First-principles data

Calculations on In2GaN3 in Cm, #8 with DFT-PBE yield an energy of formation of 0.0 eV per atom.